Calculated properties

At the hybrid DFT (HSE06) level, Al5P4Sb in No. 160 (-0.75% uniaxial strain along [0001]) shows a unit-cell parameter a of 3.966 angstrom, a length of lattice vector c of 48.34 angstrom, a ρ of 2.878 g/cm^3, an average nearest-neighbor distance of 2.384 angstrom, a smallest first-neighbour distance of phosphorus of 2.354 angstrom and a longest P bond length in the first coordination shell of 2.405 angstrom.
According to DFT (r2SCAN), NbW4Mo2 in Cm (-1.5% biaxial strain in the (001) plane) has a unit-cell parameter a of 18.04 angstrom, a unit-cell edge length b of 4.432 angstrom, a length of lattice vector c of 2.794 angstrom, a ρ of 15.25 g/cm^3, an average nearest-neighbor distance of 2.704 angstrom and a smallest first-neighbour distance of tungsten of 2.689 angstrom.